DFT results

Compound  Space group  Case  Method  Remark  Isotropic ²⁹Si hyperfine parameter A$_{iso}$ [MHz]  b(²⁹Si) (A∥ = a + 2b) [MHz]
Si$_{2}$N$_{2}$O  Cmc2$_{1}$, No. 36  v$_{\mathrm{N}}$-v$_{\mathrm{Si}}$ complex, charge 0, spin 1/2, about C1 symmetry, nucleus: Si with 1 O at 1.63 Å and 3 N at 1.72 to 1.73 Å, 1.72 Å from the atom with the most spin, mean of 2 alike  DD-PBE0 on HSE06 geometries  the isotropic part lacks core polarization  32.2  -0.65
Si  -  point defect N$_{\mathrm{i}}$, charge 0, spin 1/2, about Cs symmetry, nucleus: Si with 1 N at 1.77 Å and 3 Si at 2.33 to 2.46 Å, 3.01 Å from the atom with the most spin  DD-PBE0 on HSE06 geometries  the isotropic part lacks core polarization  -57.4  -1.41
4H-SiC  P6$_{3}$mc, No. 186  B$_{\mathrm{C}}$-B$_{\mathrm{C}}$ complex, 4H polytype, charge -1, spin 1/2, on the quasi-cubic site of C and the quasi-cubic site of C, about Cs symmetry, nucleus: Si with 3 C at 1.89 to 1.91 Å and 1 B at 1.92 Å, 1.92 Å from the atom with the most spin, mean of 2 alike  r2SCAN on HSE06 geometries  the isotropic part lacks core polarization  16.0  0.51
quartz (SiO$_{2}$)  P3$_{2}$21, No. 154  C$_{\mathrm{Si}}$-C$_{\mathrm{Si}}$ complex, charge +1, spin 1/2, about C1 symmetry, nucleus: Si with 4 O at 1.61 Å, 4.11 Å from the atom with the most spin  HSE06 hybrid DFT  the isotropic part lacks core polarization  -1.90  -0.46
β-Si$_{3}$N$_{4}$  P6$_{3}$/m, No. 176  point defect P$_{\mathrm{Si}}$, charge -2, spin 1/2, about C1 symmetry, nucleus: Si with 4 N at 1.72 to 1.75 Å, 2.59 Å from the atom with the most spin  r2SCAN on HSE06 geometries  this charge is never the stable one; the isotropic part lacks core polarization  -11.4  -2.24
zinc-blende SiGe  F$\bar{4}$3m, No. 216  point defect Cu$_{\mathrm{Si}}$, an ordered alloy, charge 0, spin 1/2, about Cs symmetry, nucleus: Si with 4 Ge at 2.40 Å, 6.07 Å from the atom with the most spin  PBEsol on HSE06 geometries  not the lowest state that a search found; not HSE06's ground state; probably depends on the cell's size; a mean over unlike nuclei or directions; sensitive to the k-mesh; the isotropic part lacks core polarization  -5.92  -1.86